formula & functional & remark & result \\
\hline
amorphous B55C33N12 at 3.109 g/cm³ & r2SCAN+rVV10 & a learned potential made the glass; the glass is under strong stress; this method failed its lab check; its conductivities tend to be low & κ$_{AF}$(100 K) 0.477 W/m-K; κ$_{AF}$(150 K) 0.938 W/m-K; κ$_{AF}$(200 K) 1.40 W/m-K; κ$_{AF}$(250 K) 1.81 W/m-K; κ$_{AF}$(400 K) 2.65 W/m-K; κ$_{AF}$(500 K) 2.96 W/m-K \\
amorphous Zr55Y45 oxide & r2SCAN+rVV10 & a learned potential made the glass; this method failed its lab check; its conductivities tend to be low & κ$_{AF}$(100 K) 0.489 W/m-K; κ$_{AF}$(150 K) 0.686 W/m-K; κ$_{AF}$(200 K) 0.822 W/m-K; κ$_{AF}$(250 K) 0.913 W/m-K; κ$_{AF}$(400 K) 1.05 W/m-K; κ$_{AF}$(500 K) 1.09 W/m-K \\
amorphous Al75Ge20Zr5 oxide & r2SCAN+rVV10 & a learned potential made the glass; this method failed its lab check; its conductivities tend to be low & κ$_{AF}$(600 K) 1.45 W/m-K \\
a-Sb–Te–Se (12 at.% Sb, 49 at.% Te and 39 at.% Se) & r2SCAN+rVV10 & a learned potential made the glass; this method failed its lab check; its conductivities tend to be low & κ$_{AF}$(100 K) 0.134 W/m-K; κ$_{AF}$(150 K) 0.139 W/m-K; κ$_{AF}$(200 K) 0.141 W/m-K; κ$_{AF}$(250 K) 0.142 W/m-K; κ$_{AF}$(400 K) 0.143 W/m-K; κ$_{AF}$(500 K) 0.143 W/m-K \\
amorphous Zr87Hf13 oxide & r2SCAN+rVV10 & a learned potential made the glass; this method failed its lab check; its conductivities tend to be low & κ$_{AF}$(100 K) 0.499 W/m-K; κ$_{AF}$(150 K) 0.715 W/m-K; κ$_{AF}$(200 K) 0.868 W/m-K; κ$_{AF}$(250 K) 0.975 W/m-K; κ$_{AF}$(400 K) 1.14 W/m-K; κ$_{AF}$(500 K) 1.19 W/m-K \\
amorphous lanthanum titanium aluminum hafnium oxide (Ti/(La+Ti+Al+Hf) = 0.28, Al/(La+Ti+Al+Hf) = 0.08, Hf/(La+Ti+Al+Hf) = 0.05) & r2SCAN+rVV10 & a learned potential made the glass; this method failed its lab check; its conductivities tend to be low & κ$_{AF}$(600 K) 0.880 W/m-K \\
a-Ge–Te–S (16 at.% Ge, 34 at.% Te and 50 at.% S) & r2SCAN+rVV10 & a learned potential made the glass; this method failed its lab check; its conductivities tend to be low & κ$_{AF}$(600 K) 0.155 W/m-K \\
a-In-Zn-Sn-O (cation ratio In:Zn:Sn = 75:19:6) & r2SCAN+rVV10 & a learned potential made the glass; this method failed its lab check; its conductivities tend to be low & κ$_{AF}$(100 K) 0.457 W/m-K; κ$_{AF}$(150 K) 0.596 W/m-K; κ$_{AF}$(200 K) 0.691 W/m-K; κ$_{AF}$(250 K) 0.755 W/m-K; κ$_{AF}$(400 K) 0.851 W/m-K; κ$_{AF}$(500 K) 0.879 W/m-K \\
amorphous silicon calcium oxide (Ca/(Si+Ca) = 0.11) & r2SCAN+rVV10 & a learned potential made the glass; this method failed its lab check; its conductivities tend to be low & κ$_{AF}$(100 K) 0.462 W/m-K; κ$_{AF}$(150 K) 0.640 W/m-K; κ$_{AF}$(200 K) 0.763 W/m-K; κ$_{AF}$(250 K) 0.852 W/m-K; κ$_{AF}$(400 K) 1.01 W/m-K; κ$_{AF}$(500 K) 1.07 W/m-K \\
amorphous tantalum silicon zirconium oxide (Si/(Ta+Si+Zr) = 0.25, Zr/(Ta+Si+Zr) = 0.21) & r2SCAN+rVV10 & a learned potential made the glass; this method failed its lab check; its conductivities tend to be low & κ$_{AF}$(100 K) 0.352 W/m-K; κ$_{AF}$(150 K) 0.472 W/m-K; κ$_{AF}$(200 K) 0.559 W/m-K; κ$_{AF}$(250 K) 0.623 W/m-K; κ$_{AF}$(400 K) 0.738 W/m-K; κ$_{AF}$(500 K) 0.778 W/m-K \\
a-Si:H (43 at.% H, density 1.769 g/cm³) & r2SCAN+rVV10 & a learned potential made the glass; this method failed its lab check; its conductivities tend to be low & κ$_{AF}$(600 K) 0.463 W/m-K \\
amorphous Ge15In15Te70 & r2SCAN+rVV10 & a learned potential made the glass; this method failed its lab check; its conductivities tend to be low & κ$_{AF}$(100 K) 0.124 W/m-K; κ$_{AF}$(150 K) 0.129 W/m-K; κ$_{AF}$(200 K) 0.130 W/m-K; κ$_{AF}$(250 K) 0.131 W/m-K; κ$_{AF}$(400 K) 0.132 W/m-K; κ$_{AF}$(500 K) 0.132 W/m-K \\
a-Ag–Ge–Te–Se (7 at.% Ag, 26 at.% Ge, 22 at.% Te and 45 at.% Se) & r2SCAN+rVV10 & a learned potential made the glass; this method failed its lab check; its conductivities tend to be low & κ$_{AF}$(100 K) 0.135 W/m-K; κ$_{AF}$(150 K) 0.142 W/m-K; κ$_{AF}$(200 K) 0.145 W/m-K; κ$_{AF}$(250 K) 0.146 W/m-K; κ$_{AF}$(400 K) 0.148 W/m-K; κ$_{AF}$(500 K) 0.149 W/m-K \\
a-LaAlHfON (20.2 at.% La, 12 at.% Al, 10.7 at.% Hf, 32 at.% O and 25.1 at.% N) & r2SCAN+rVV10 & a learned potential made the glass; this method failed its lab check; its conductivities tend to be low & κ$_{AF}$(600 K) 0.819 W/m-K \\
a-SiSrON (40.8 at.% Si, 2.1 at.% Sr, 4 at.% O and 53.1 at.% N) & r2SCAN+rVV10 & a learned potential made the glass; this method failed its lab check; its conductivities tend to be low & κ$_{AF}$(600 K) 1.66 W/m-K \\
amorphous yttrium zirconium lutetium titanium oxide (Zr/(Y+Zr+Lu+Ti) = 0.29, Lu/(Y+Zr+Lu+Ti) = 0.12, Ti/(Y+Zr+Lu+Ti) = 0.08) & r2SCAN+rVV10 & a learned potential made the glass; this method failed its lab check; its conductivities tend to be low & κ$_{AF}$(600 K) 1.04 W/m-K \\